Calculations on Zn2SiS2 [Pmn21] (temperature: 300) with r2SCAN meta-GGA yield a mean lattice thermal conductivity with one isotope of each element at 300 K by the Boltzmann equation in r2SCAN of 16.68 W/(m K), a share of the heat-carrying phonons' scattering that is by four-phonon collisions at 300 K by the Boltzmann equation in r2SCAN of 14.3 % and a free path beyond which half of the heat is carried at 300 K by the Boltzmann equation in r2SCAN of 181.7 nm.
Calculations on In13Ca2Sb [P4/mmm] with r²SCAN+rVV10 yield a bulk modulus of 44 GPa.
Calculations on ThSrAs2 [Fd-3m] (temperature: 300, grain: 50) with r²SCAN+rVV10 yield a lattice thermal conductivity in its best direction at 300 K by the Boltzmann equation in r2SCAN of 6.65 W/(m K), a mean lattice thermal conductivity with one isotope of each element at 300 K by the Boltzmann equation in r2SCAN of 6.70 W/(m K), a share of the heat-carrying phonons' scattering that is by four-phonon collisions at 300 K by the Boltzmann equation in r2SCAN of 6.8 %, a free path beyond which half of the heat is carried at 300 K by the Boltzmann equation in r2SCAN of 67.4 nm, a lattice thermal conductivity along a at 300 K by the Boltzmann equation in r2SCAN of 6.65 W/(m K) and a lattice thermal conductivity along b at 300 K by the Boltzmann equation in r2SCAN of 6.65 W/(m K).
With r2SCAN meta-GGA, we obtain for zirconium mononitride [P6_3/mmc] an energy of formation of -1.93 eV per atom. Experimentally, ZrN (Fm-3m) has a formation enthalpy of -87 kcal/mol (298 K).
Calculations on W2KSbO8 [P1] with r²SCAN+rVV10 yield a net moment of 0.00 μB per atom.
With r²SCAN+rVV10, we obtain for ScCsO2 [Pbca] a shear modulus of 22 GPa and a Young's modulus of 58 GPa.
Calculations on Sn3LaNaTe5 [R3m] with HSE06+D3 yield a calculated band gap of 0.50 eV.
With Boltzmann equation in PET-MAD, on a structure that the potential relaxed and DFT didn't, we obtain for W6BaBr3Cl11 [R3] (temperature: 300) a mean lattice thermal conductivity at 300 K by the Boltzmann equation in a learned potential of 0.35 W/(m K), a lattice thermal conductivity in its best direction at 300 K by the Boltzmann equation in a learned potential of 0.38 W/(m K), a lattice thermal conductivity in its worst direction at 300 K by the Boltzmann equation in a learned potential of 0.28 W/(m K), a ratio of the best direction's lattice thermal conductivity to the worst's at 300 K by the Boltzmann equation in a learned potential of 1.37, a mean lattice thermal conductivity with one isotope of each element at 300 K by the Boltzmann equation in a learned potential of 0.35 W/(m K) and a mean width of the phonons, as a share of their frequency, at 300 K by the Boltzmann equation in a learned potential of 3.19 %.
Calculations on the (121) face of MoTiC2 [P2_1/c] with r2SCAN meta-GGA yield a surface energy of 1.43 J/m².
With r2SCAN meta-GGA, we obtain for Ta2Sr3O8 [I4_1/a] a density of 6.64 g/cm³, an energy above competing phases of 66 meV/atom and a cohesive energy of 6.63 eV/atom.
Calculations on the (041) face of Al4Pt3Si4 [Ibam] with r2SCAN meta-GGA yield a surface energy of 1.02 J/m².
Calculations on the (101) face of VZnN2 [I-42d] with r2SCAN meta-GGA yield a surface energy of 1.56 J/m².